First-principles data

Within optB88-vdW//rev-vdW-DF2, NH* + O* → OH* + N* on Mo(111) (remark: not checked against measurements) is found to have a reaction energy at infinite separation of the adsorbed species of 0.23 eV. Within optB88-vdW//rev-vdW-DF2, the reaction Ni(CH3CH(CH2)NCHCHNCH(CH3)CH3)(iPr-dad)* → Ni(iPr-dad)* + CH3CH(CH2)NCHCHNCH(CH3)CH3* on Ni-terminated δ-Ni2Si(100) (axes b < a < c) (iPr-dad: 1,4-diisopropyl-1,4-diazabutadiene) (remark: this method puts whole depositions too far uphill) is found to have a reaction energy at infinite separation of the adsorbed species of -0.50 eV. the reaction CH* → C* + H* on Si-terminated PtSi(011) (axes b < a < c) was studied in r2SCAN+rVV10//rev-vdW-DF2 (remark: not checked against measurements; the surface itself rearranges), where its reaction energy at infinite separation of the adsorbed species equals 0.61 eV. Within r2SCAN+rVV10//rev-vdW-DF2, the reaction MoH(NH3)Cp2* → MoH(NH2)Cp2* + H* on Mo/N-terminated β-Mo2N(001) (remark: this method puts whole depositions too far uphill) is found to have a reaction energy at infinite separation of the adsorbed species of -0.70 eV. Within optB88-vdW//rev-vdW-DF2, the step in which adsorbed NH2 and adsorbed O react to give adsorbed NH and adsorbed OH on Ru(10-11) (remark: not checked against measurements) is found to have a reaction energy at infinite separation of the adsorbed species of 0.02 eV. Within rev-vdW-DF2 on r2SCAN+rVV10 geometries, the reaction Zr-O + H2 → Zr-H + H-O of one molecule with one Zr-O bond in ZrO2 in the amorphous state (for one representative 2.13 Å Zr–O bond, attacked Zr coordinated by 6 O, leaving O by 3 Zr, at 110° and 143° to the breaking bond) (remark: the same calculation in r2SCAN+rVV10 missed its lab check on reaction energies; a learned potential made the glass; other bonds change too; the search is unsure in glasses with a metal; the attacked bond doesn't fully break) is found to have an energy change on reaction, starting from the free gas and the gas-free glass (negative when favoured) of 1.60 eV. The reaction O-H* + HfCl4 → O-HfCl3* + HCl on a-Al2O3 with an OH site density of 7.2 sites/nm² (lateral cell area: 1.11 nm²) was studied in ωB97M-V//r2SCAN+rVV10 (remark: not checked against measurements; one patch of a glass that a learned potential made; other bonds change too; the slab has a lower form), where its ΔE_r for forming the adsorbed products from the non-interacting reactants equals -1.92 eV, its net reaction energy with reactants and products at infinite separation equals -1.66 eV and its product desorption energy equals 0.26 eV. Within r2SCAN+rVV10, the reaction MoO2Cl2 → MoO2Cl* + Cl* at a full inhibitor layer of butanal (bound by butanal → C4H7O* + H*; 3.8 per nm²), less one molecule per cell, on bare C54-TiSi2(001) (1.57 nm² cell) (remark: not checked against measurements; other bonds change too; the inhibitors move aside, over an unknown barrier; the slab has a lower form) is found to have a ΔE_r for forming the adsorbed products from the non-interacting reactants of -3.97 eV. cyclo[CCCHCHCHCH]* + O* → cyclo[CCCCHCHCH]* + OH* on Rh(211) was studied in r2SCAN+rVV10//rev-vdW-DF2 (remark: not checked against measurements; the slab's lower magnetic state isn't used), where its reaction energy at infinite separation of the adsorbed species equals 0.12 eV. The reaction Hf(NMe2)4 → Hf(NMe2)3* + NMe2* (Hf(NMe2)4 = tetrakis(dimethylamido)hafnium) at a full inhibitor layer of pyridine (bound by pyridine → C5H4N* + ½ H2; 4.7 per nm²) on bare W(110) (1.48 nm² cell) was studied in rev-vdW-DF2//r2SCAN+rVV10 (remark: not checked against measurements; the inhibitors move aside, over an unknown barrier), where its ΔE_r for forming the adsorbed products from the non-interacting reactants equals 1.67 eV. Within optB88-vdW//rev-vdW-DF2, decomposition of adsorbed CHOH to adsorbed CH and adsorbed OH on N/Ti-terminated TiN(100) (remark: not checked against measurements) is found to have a reaction energy at infinite separation of the adsorbed species of -0.70 eV. Within ωB97M-V//r2SCAN+rVV10, the reaction Ge-H* + PH3 → Ge-PH2* + H2 on H-terminated Si0.5Ge0.5(100)-(2×1) (one H per dimer atom) (lateral cell area: 1.22 nm²) (remark: not checked against measurements; one random arrangement of the alloy) is found to have a ΔE_r for forming the adsorbed products from the non-interacting reactants of -0.29 eV, a net reaction energy with reactants and products at infinite separation of -0.24 eV and a product desorption energy of 0.05 eV. Within PBE0-D3(BJ) on r2SCAN+rVV10 geometries, the reaction B-O + HF → B-F + H-O of one molecule with one B-O bond in BPSG with an atomic ratio B:P:Si = 3:2:14 (modeled as Si28B6P4O75) (attack on B in one BO3 unit, breaking a representative 1.35 Å bond to the O that bridges 1 B and 1 Si at 142°) (remark: the same calculation in r2SCAN+rVV10 missed its lab check on reaction energies; the glass is a bond-switching model) is found to have an energy change on reaction, starting from the free gas and the gas-free glass (negative when favoured) of -0.25 eV. The etch step (*Si)2(*SiH)SiH + H(g) → (*Si)2SiH2 + *SiH• (H• breaking the Si-Si dimer bond; biaxially strained by -2%) on Si(100)-(2×1):H with one H per dimer atom (periodic slab with a lateral area of 1.14 nm²) was studied in HSE06-D3(BJ)//r2SCAN+rVV10 (remark: not checked against measurements), where its reaction energy ΔE_r (product relative to isolated reactants) equals -1.21 eV. the surface reaction CH2NH2_ads → CH2NH_ads + H_ads on Al3Sc(111), Al/Sc termination was studied in rev-vdW-DF2 (remark: not checked against measurements), where its reaction energy at infinite separation of the adsorbed species equals -0.58 eV. Within RPBE//rev-vdW-DF2, the reaction Al(CH3CH(CH2)CH3)Cl2* → Al(CH3CH(CH2)CH3)Cl* + Cl* on Al/Ir-terminated IrAl(110) (remark: this method puts whole depositions too far uphill) is found to have a reaction energy at infinite separation of the adsorbed species of 0.02 eV. Within rev-vdW-DF2, the surface reaction between IrCl(CO)3* and BH2* giving Ir(CO)3* and BH2Cl* on iridium (111) (remark: this method puts whole depositions too far uphill) is found to have a reaction energy at infinite separation of the adsorbed species of 0.03 eV. Within r2SCAN on r2SCAN+rVV10 geometries, the reaction B-N + HF → B-F + H-N of one molecule with one B-N bond in non-crystalline sp² BN (lowest among the bonds of this kind examined) (remark: the same calculation in r2SCAN+rVV10 missed its lab check on reaction energies; the glass is a bond-switching model) is found to have an energy change on reaction, starting from the free gas and the gas-free glass (negative when favoured) of -3.64 eV. The reaction Si-H + HBr → Si-Br + H2 of one molecule with one Si-H bond in a-SiCN:H (39 at.% H, Si36N22C28H54) (one representative bond, length 1.47 Å, reacting Si center with 1 H and 3 N neighbors, departing H with 1 Si) was studied in r2SCAN+rVV10 (remark: this method missed its lab check on reaction energies; the glass is a bond-switching model), where its ΔE_rxn (vs. free molecule + empty glass, by-product removed to the gas phase, negative = favourable) equals -0.49 eV. Within optB88-vdW//r2SCAN+rVV10, the reaction O-H* + hexyne → O-(hexyne·H)* (hexyne = 3-hexyne) on a-SiO2 with an OH site density of 4.1 sites/nm² (lateral cell area: 1.45 nm²) (remark: not checked against measurements; one patch of a glass that a learned potential made; the slab has a lower form) is found to have an annealed-surface reaction energy, separated reactants to adsorbed products of -1.63 eV. The etch step (*N)2(*NH)SiF + CHF3(g) → (*N)2SiF2 + *NH(CHF2) (CHF3 breaking the Si-N back bond (to *NH)) on β-Si3N4(0001) with 6.0 NH2 and 6.0 NH per nm² (1.50 nm² cell) was studied in RPBE//r2SCAN+rVV10 (remark: not checked against measurements; other bonds change too), where its energy of reaction at the most stable site found, referenced to the separated reactants equals 3.31 eV. Within PBE0-D3(BJ) on r2SCAN+rVV10 geometries, the reaction Si-O + HBr → Si-Br + H-O of one molecule with one Si-O bond in organosilicate glass (SiCOH) with two methyl groups to three Si (modelled as Si27C18O45H54) (at one 1.62 Å bond picked as typical, with the attacked Si bonded to 3 O and 1 C, and the leaving O to 2 Si at an angle of 150° to the bond) (remark: the same calculation in r2SCAN+rVV10 missed its lab check on reaction energies; the glass is a bond-switching model) is found to have an energy change on reaction, starting from the free gas and the gas-free glass (negative when favoured) of 0.55 eV. Within rev-vdW-DF2//r2SCAN+rVV10, the reaction C4H10N* + H2 → BuNH2 + H* at a full inhibitor layer of butylamine (bound by BuNH2 → C4H10N* + ½ H2; 6.1 per nm²) on bare Cu(111) (1.48 nm² cell) (remark: r2SCAN+rVV10 missed its lab check on layers' densities and losses) is found to have a ΔE_r for forming the adsorbed products from the non-interacting reactants of -0.61 eV, a net reaction energy with reactants and products at infinite separation of 0.19 eV, a ΔE_rxn (separated reactants → separated products, surface annealed) of 0.11 eV and a product desorption energy of 0.80 eV. SiH3N(CH3)2_ads → SiH2N(CH3)2_ads + H_ads on silicon-terminated CoSi2(111) was studied in RPBE//rev-vdW-DF2 (remark: not checked against measurements), where its reaction energy at infinite separation of the adsorbed species equals -1.11 eV. The etch step *OH + *OH → *O + H2O(g) (H2O forming from OH and a neighbouring OH; once the site has reacted with 2 HBr) on adsorbate-free MgO(100) (periodic slab with a lateral area of 1.41 nm²) was studied in rev-vdW-DF2//r2SCAN+rVV10 (remark: not checked against measurements; may include halogens' moves to other cations; other bonds change too; the initial surface may have a lower form), where its reaction energy (to the separated products, at the best site found) equals 1.69 eV. Within RPBE//rev-vdW-DF2, the reaction CH3CH* → CH3C* + H* on Al/Co-terminated CoAl(110) (remark: not checked against measurements) is found to have a reaction energy at infinite separation of the adsorbed species of -0.77 eV. Within optB88-vdW//rev-vdW-DF2, the reaction SiBr2Cl2* → SiBr2Cl* + Cl* on Si-terminated tetragonal WSi2(112) (remark: not checked against measurements) is found to have a reaction energy at infinite separation of the adsorbed species of -1.58 eV. The reaction Ru(tmm)(CO)3 → Ru(tmm)(CO)2* + CO (Ru(tmm)(CO)3 = tricarbonyl(trimethylenemethane)ruthenium) at a full inhibitor layer of acetic acid (bound by AcOH + OH* → C2H3O2* + H2O; 4.1 per nm²), less one molecule per cell, on amorphous MoO3 with 4.1 OH per nm² (a model of molybdenum's native oxide) (1.46 nm² cell) was studied in HSE06-D3(BJ)//r2SCAN+rVV10 (remark: not checked against measurements; a structure isn't fully relaxed; one patch of a glass that a learned potential made; the reference layer relaxed to a lower form; the separated products may be too high), where its net reaction energy with reactants and products at infinite separation equals 0.69 eV. The reaction H* + H* → H2(g) (recombinative desorption; both atoms leave one Ge atom) with both atoms from the first of two neighbouring top atoms that aren't dimerised (GeH-H and GeH-H) on H-covered Ge(001)-2×1, strained by −3.0% in its plane (2.41 nm² cell) was studied in r2SCAN+rVV10 (remark: not checked against measurements), where its ΔE_rxn (separated products) equals 0.85 eV and its ΔE_rxn (adsorbed products, before desorption) equals 1.05 eV. Within r2SCAN+rVV10//rev-vdW-DF2, the decomposition of adsorbed SiHN(C(CH3)(NCH3))(CH3) to adsorbed N,N'-dimethylacetamidinate and adsorbed SiH over the Ni/Si-terminated (111) surface of NiSi (Me-amd: N,N'-dimethylacetamidinate) (remark: not checked against measurements; the surface itself rearranges) is found to have a reaction energy at infinite separation of the adsorbed species of -0.87 eV. the reaction Al(N(CH3)2)2(Cp)* → Al(N(CH3)2)2* + (Cp)* on Al-terminated γ-TiAl(110) was studied in r2SCAN+rVV10//rev-vdW-DF2 (remark: this method puts whole depositions too far uphill; the slab's lower magnetic state isn't used), where its reaction energy at infinite separation of the adsorbed species equals -0.24 eV. The reaction O-Hf(NEtMe)3* + O → O-Hf(NEtMe)2(NMeCHMe)* + OH (hydrogen abstraction by a radical; following O-H* + Hf(NEtMe)4 → O-Hf(NEtMe)3* + HNEtMe; the grafted Hf is bonded to two O of the surface) on hydroxylated HfO2 (monoclinic) (-111), 2.3 terminal + 2.3 bridging OH/nm^2 (1.31 nm² slab cell) was studied in r2SCAN+rVV10 (remark: not checked against measurements), where its net reaction energy including product desorption, from separated reactants to separated products equals -0.77 eV and its reaction energy at the most stable site found, from separated reactants to separated products equals -0.83 eV.